Compound & Space group & Functional & Result \\
\hline
(100) BaCu$_3$Si$_2$ surface & C2/m & DFT-r2SCAN & work function φ 2.51 eV \\
Mg$_2$ZnSb$_2$ & P3m1 & DFT-r2SCAN & modulus of rigidity (G) 21 GPa; elastic modulus 54 GPa \\
RbCaAs & P4/nmm & DFT-HSE06 & calculated lowest direct bandgap 2.22 eV; calculated SOC-corrected band gap 2.01 eV \\
LiSiBO$_4$ & I$\bar{4}$ & DFT-r2SCAN & electronic part of the relative permittivity at the r²SCAN level 2.62 \\